r²SCAN+rVV10//rev-vdW-DF2 run on reaction RuCp2* + O* → Ru(Cp)* + cyclo[CH(O)CHCHCHCH]* on Ru(10-15) (remark: the same calculation in rev-vdW-DF2 missed its lab check; only an estimate, as no saddle converged) finished: energy barrier measured from the isolated adsorbed reactants = 2.15 eV
RPBE//rev-vdW-DF2 run on reaction CH2CCH2* + O* → CH2CCH* + OH* on the Mo(321) surface finished: energy barrier measured from the isolated adsorbed reactants = 1.11 eV
r²SCAN+rVV10//rev-vdW-DF2 run on reaction Ni(CH2CHCH2)(Cp)* + O* → Ni(CH2CHCH)(Cp)* + OH* on Ni(111) (remark: the same calculation in rev-vdW-DF2 missed its lab check) finished: energy barrier measured from the isolated adsorbed reactants = 0.87 eV
optB88-vdW//rev-vdW-DF2 run on the reaction SiH4* + Br* → SiH3* + HBr* on Si-terminated NbSi2(10-12) (remark: the same calculation in rev-vdW-DF2 missed its lab check; the surface itself rearranges; a lower path, on which other bonds change too, may exist; only an estimate, as no saddle converged) finished: energy barrier measured from the isolated adsorbed reactants = 1.78 eV
optB88-vdW//rev-vdW-DF2 run on *Al(C2H5)2 + *TaCl5 → *Al(C2H5)2Cl + *TaCl4 on Al-terminated Al3Ta(110) (remark: the same calculation in rev-vdW-DF2 missed its lab check) finished: energy barrier measured from the isolated adsorbed reactants = 0.00 eV
optB88-vdW//rev-vdW-DF2 run on reaction MoH2Cp2* + H* → MoHCp2* + H2* on Si-terminated tetragonal MoSi2(112) (remark: the same calculation in rev-vdW-DF2 missed its lab check) finished: energy barrier measured from the isolated adsorbed reactants = 0.96 eV
RPBE//rev-vdW-DF2 run on reaction RhCl(CO)2* + O* → RhCl(CO)* + CO2* on the Rh(211) surface (remark: the saddle is only one stage's, and another may be higher; DFT didn't follow the whole path) finished: energy barrier measured from the isolated adsorbed reactants = 1.25 eV
r²SCAN+rVV10//rev-vdW-DF2 run on the reaction Al(CH3)* + H* → Al* + CH4* on Co(0001) (remark: the same calculation in rev-vdW-DF2 missed its lab check) finished: energy barrier measured from the isolated adsorbed reactants = 2.22 eV
optB88-vdW//rev-vdW-DF2 run on c-[CCCHCHCHCH]* + O* → c-[CCCCHCHCH]* + OH* on Ir(111) (remark: the same calculation in rev-vdW-DF2 missed its lab check) finished: energy barrier measured from the isolated adsorbed reactants = 1.70 eV
RPBE//rev-vdW-DF2 run on reaction of adsorbed N,N'-diisopropylacetamidinate with adsorbed HCOOH to give adsorbed N,N'-diisopropylacetamidine and adsorbed HCOO on Cu(111), HiPr-amd: N,N'-diisopropylacetamidine, iPr-amd: N,N'-diisopropylacetamidinate finished: energy barrier measured from the isolated adsorbed reactants = 0.50 eV
RPBE//rev-vdW-DF2 run on H2O* + Br* -> HBr* + OH* step on the Si-terminated Mo3Si(110) slab finished: energy barrier measured from the isolated adsorbed reactants = 0.81 eV
RPBE//rev-vdW-DF2 run on SiH4* + Cl* -> SiH3* + HCl* step on the Si-terminated NiSi2(111) slab (remark: only an estimate, as no saddle converged) finished: energy barrier measured from the isolated adsorbed reactants = 1.56 eV
rev-vdW-DF2 run on reaction RhCl* + H* → Rh* + HCl* on Si-terminated MnP-type RhSi(011) (axes b < a < c) (remark: this method missed its lab check) finished: energy barrier measured from the isolated adsorbed reactants = 1.40 eV
r²SCAN+rVV10//rev-vdW-DF2 run on Langmuir–Hinshelwood step AlCl3* + Ti(N(CH3)2)2Cl2* → AlCl4* + Ti(N(CH3)2)2Cl* on the Al-terminated Al3Ti(110) facet (remark: the same calculation in rev-vdW-DF2 missed its lab check; further bonds break past the saddle) finished: energy barrier measured from the isolated adsorbed reactants = 0.74 eV
RPBE//rev-vdW-DF2 run on reaction Ti(C2H5)CpCl2* + H* → TiCpCl2* + C2H6* on Al-terminated γ-TiAl(110) (remark: the barrier may be far too high, as the path may not begin at the reactant's lowest pose) finished: energy barrier measured from the isolated adsorbed reactants = 1.16 eV
optB88-vdW//rev-vdW-DF2 run on reaction of adsorbed TaCl5 with adsorbed Si to form adsorbed TaCl4 and adsorbed SiCl on the Si-terminated (10-12) facet of TaSi2 (remark: the same calculation in rev-vdW-DF2 missed its lab check; the barrier may be far too high, as the path may not begin at the reactant's lowest pose) finished: energy barrier measured from the isolated adsorbed reactants = 0.99 eV
optB88-vdW//rev-vdW-DF2 run on reaction Ni(EtCp)* + H* → Ni* + EtCpH* on Ni/Si-terminated NiSi(111), EtCpH: 1-ethylcyclopentadiene (remark: the same calculation in rev-vdW-DF2 missed its lab check; the saddle is only one stage's, and another may be higher; DFT didn't follow the whole path) finished: energy barrier measured from the isolated adsorbed reactants = 2.04 eV
RPBE//rev-vdW-DF2 run on reaction Ti(N(CH3)2)(NH2)(Cp)* + H* → Ti(NH2)(Cp)* + HN(CH3)2* on N/Ti-terminated TiN(100) (remark: the saddle is only one stage's, and another may be higher; DFT didn't follow the whole path) finished: energy barrier measured from the isolated adsorbed reactants = 1.34 eV
RPBE//rev-vdW-DF2 run on the reaction WO2Cl2* + B* → WO2Cl* + BCl* on W(110) (remark: a pose with a barely broken bond is lower) finished: energy barrier measured from the isolated adsorbed reactants = 0.22 eV
r²SCAN+rVV10//rev-vdW-DF2 run on reaction Al(CH3CH(CH2)CH3)3Cl* + NiCl* → Al(CH3CH(CH2)CH3)2Cl* + Ni(CH3CH(CH2)CH3)Cl* on Al/Ni-terminated NiAl(110) (remark: the same calculation in rev-vdW-DF2 missed its lab check; only an estimate, as no saddle converged) finished: energy barrier measured from the isolated adsorbed reactants = 0.22 eV
r²SCAN+rVV10//rev-vdW-DF2 run on reaction SiBr* + H* → HBr* + Si* on Si-terminated C49-TiSi2(021) (axes a < c < b) (remark: the same calculation in rev-vdW-DF2 missed its lab check) finished: energy barrier measured from the isolated adsorbed reactants = 1.78 eV
RPBE//rev-vdW-DF2 run on reaction Mo((CH3)3CNH)N* + H* → MoN* + (CH3)3CNH2* on Mo/N-terminated β-Mo2N(001) (remark: the saddle is only one stage's, and another may be higher; DFT didn't follow the whole path) finished: energy barrier measured from the isolated adsorbed reactants = 1.87 eV
r²SCAN+rVV10//rev-vdW-DF2 run on the reaction Al(N(CH3)2)3* + ScCp2Cl* → Al(N(CH3)2)3Cl* + ScCp2* on Al/Sc-terminated Al3Sc(111) (remark: the same calculation in rev-vdW-DF2 missed its lab check) finished: energy barrier measured from the isolated adsorbed reactants = 1.32 eV
rev-vdW-DF2 run on the reaction Ta(N(CH3)2)(NH)* + H* → Ta(NH)* + HN(CH3)2* on N-terminated ε-TaN(10-11) (remark: this method missed its lab check; the saddle is only one stage's, and another may be higher; DFT didn't follow the whole path) finished: energy barrier measured from the isolated adsorbed reactants = 2.09 eV